Crystal & Symmetry & Functional & Net moment [μB/atom] \\
\hline
GaHgLa & P6$_3$mc & DFT (r2SCAN) & 0.00 \\